DFT results

Compound	Symmetry	System	Functional	Conduction-band deformation potential [eV]
monoclinic InAl2P3	No. 9	-	strained cells' levels (r2SCAN, without spin-orbit coupling)	2.9
trigonal MgZnSeS	No. 156	-	strained cells' levels (r2SCAN, without spin-orbit coupling)	4.5
Bi2SeS2	R-3m	-	strained cells' levels (r2SCAN, without spin-orbit coupling)	3.9
In4Se3S	Cm	temperature: 300, bands: hse06, carriers: electrons, doping: 19	strained cells' levels (r2SCAN, without spin-orbit coupling)	3.7
monoclinic Sn4TeS3	No. 6	temperature: 600, bands: hse06, carriers: electrons, doping: 19	strained cells' levels (r2SCAN, without spin-orbit coupling)	1.8
wurtzite magnesium selenide	-	-	strained cells' levels (r2SCAN, without spin-orbit coupling)	3.3
monoclinic Tl2HfTe3	No. 11	-	strained cells' levels (r2SCAN, without spin-orbit coupling)	1.1
monoclinic Zn2Sn2Sb3P	No. 5	-	strained cells' levels (r2SCAN, without spin-orbit coupling)	4.8
monoclinic Hg2Zn2Te3Se	No. 5	-	strained cells' levels (r2SCAN, without spin-orbit coupling)	6.0
trigonal LiZnInF6	No. 150	-	strained cells' levels (r2SCAN, without spin-orbit coupling)	2.7
rhombohedral In3GaO6	No. 148	-	strained cells' levels (r2SCAN, without spin-orbit coupling)	6.2
tetragonal ZnBe3Te4	No. 121	temperature: 600, bands: hse06, carriers: electrons, doping: 19	strained cells' levels (r2SCAN, without spin-orbit coupling)	2.2
tetragonal MgCdTe2	No. 115	-	strained cells' levels (r2SCAN, without spin-orbit coupling)	4.0
InSe2	C2/m	-	strained cells' levels (r2SCAN, without spin-orbit coupling)	2.4
tetragonal GeSiO4	No. 82	-	strained cells' levels (r2SCAN, without spin-orbit coupling)	0.8
rhombohedral Sc3InS6	No. 146	-	strained cells' levels (r2SCAN, without spin-orbit coupling)	0.7